Mn2Co4SiGe (P4/mmm); SevenNet-0 (machine-learned potential); G_H 39.72 GPa; Young's modulus E in the Hill approximation 111.5 GPa; elastic tensor component C11 273.8 GPa; elastic tensor component C12 107.3 GPa; elastic tensor component C13 189.4 GPa; elastic tensor component C33 219.0 GPa
In6P4SbAs (C222, no. 21); r2SCAN; G_H 30.65 GPa; Young's modulus E in the Hill approximation 78.81 GPa; Voigt-Reuss-Hill Poisson ratio ν_VRH 0.286; Vickers hardness (empirical model) 4.627 GPa; v_L (polycrystal) 4.496 km/s
Co5Ni7 (Cmmm); EAM (force field); G_H 75.82 GPa; Young's modulus E in the Hill approximation 199.3 GPa; Voigt-Reuss-Hill Poisson ratio ν_VRH 0.315; v_L (polycrystal) 5.621 km/s; isotropic aggregate V_S 2.924 km/s; Debye temperature Θ_D from the average sound velocity 437.9 K
LuCr2AlO6 (R3, no. 146), in the ScCr2AlO6 lattice; HSE06; G_H 113.0 GPa; Young's modulus E in the Hill approximation 295.4 GPa; elastic tensor component C11 418.9 GPa; elastic tensor component C12 214.4 GPa; elastic tensor component C13 175.2 GPa; elastic tensor component C33 348.2 GPa
RbKTe5 (Cm); N12; G_H 6.76 GPa; Young's modulus E in the Hill approximation 17.50 GPa; Voigt-Reuss-Hill Poisson ratio ν_VRH 0.293; v_L (polycrystal) 2.223 km/s; isotropic aggregate V_S 1.202 km/s
Sc6HfZrO2 (Cm, no. 8); MACE-MPA-0 (machine-learned potential); G_H 47.29 GPa; Young's modulus E in the Hill approximation 121.1 GPa; Voigt-Reuss-Hill Poisson ratio ν_VRH 0.281; v_L (polycrystal) 5.586 km/s; isotropic aggregate V_S 3.084 km/s; Debye temperature Θ_D from the average sound velocity 382.8 K
Ru2NiAl (P4/mmm, no. 123); PET-OMat-S (machine-learned potential); G_H 98.16 GPa; Young's modulus E in the Hill approximation 256.8 GPa; elastic tensor component C11 410.1 GPa; elastic tensor component C12 85.58 GPa; elastic tensor component C13 186.7 GPa; elastic tensor component C33 272.6 GPa
Ag3Cu4 (I4/mmm, no. 139); EAM (force field) (remark: doubtful: it relaxed to a cell whose proportions differ from the given one's by over 8%); G_H 35.22 GPa; Young's modulus E in the Hill approximation 96.75 GPa; elastic tensor component C11 194.9 GPa; elastic tensor component C12 85.23 GPa; elastic tensor component C13 120.2 GPa; elastic tensor component C33 127.0 GPa
Cu2MnTiS4 (Fmm2, no. 42); r2SCAN; G_H 20.74 GPa; Young's modulus E in the Hill approximation 57.20 GPa; maximum zone-centre vibrational frequency of the computational cell 424.7 cm⁻¹; highest spin moment of any atom 4.264 μB; Voigt-Reuss-Hill Poisson ratio ν_VRH 0.379; v_L (polycrystal) 5.250 km/s
MgInAlTe4 (I-4); PET-OMAD-S (machine-learned potential); G_H 14.40 GPa; Young's modulus E in the Hill approximation 35.01 GPa; elastic tensor component C11 35.89 GPa; elastic tensor component C12 17.12 GPa; elastic tensor component C13 14.33 GPa; elastic tensor component C33 25.32 GPa
Cr3GaC2 (P63/mmc); PET-OMat-S (machine-learned potential); G_H 115.8 GPa; Young's modulus E in the Hill approximation 286.1 GPa; elastic tensor component C11 316.5 GPa; elastic tensor component C12 94.60 GPa; elastic tensor component C13 117.8 GPa; elastic tensor component C33 326.8 GPa
Ag3Cd2SbO6 (C2/m); r2SCAN; G_H 26.03 GPa; Young's modulus E in the Hill approximation 72.46 GPa; Voigt-Reuss-Hill Poisson ratio ν_VRH 0.392; v_L (polycrystal) 4.556 km/s; isotropic aggregate V_S 1.920 km/s
Cu5PdNi2 (I4/mmm, no. 139); SevenNet-l3i5 (machine-learned potential); G_H 51.83 GPa; Young's modulus E in the Hill approximation 141.1 GPa; elastic tensor component C11 211.5 GPa; elastic tensor component C12 144.9 GPa; elastic tensor component C13 154.1 GPa; elastic tensor component C33 195.8 GPa
CdHg2S2Se (Cmc21, no. 36); Stillinger-Weber (force field); G_H 26.76 GPa; Young's modulus E in the Hill approximation 70.11 GPa; Voigt-Reuss-Hill Poisson ratio ν_VRH 0.310; v_L (polycrystal) 3.726 km/s; isotropic aggregate V_S 1.955 km/s; Debye temperature Θ_D from the average sound velocity 219.9 K
CoNi3Cu4 (R3m, no. 160); MACE-MPA-0 (machine-learned potential); G_H 71.69 GPa; Young's modulus E in the Hill approximation 187.8 GPa; elastic tensor component C11 296.8 GPa; elastic tensor component C12 123.0 GPa; elastic tensor component C13 85.50 GPa; elastic tensor component C33 302.1 GPa
Sn2TeSe6 (P-31m); rev-vdW-DF2; G_H 15.11 GPa; Young's modulus E in the Hill approximation 38.68 GPa; elastic tensor component C11 81.35 GPa; elastic tensor component C12 30.84 GPa; elastic tensor component C13 15.48 GPa; elastic tensor component C33 26.08 GPa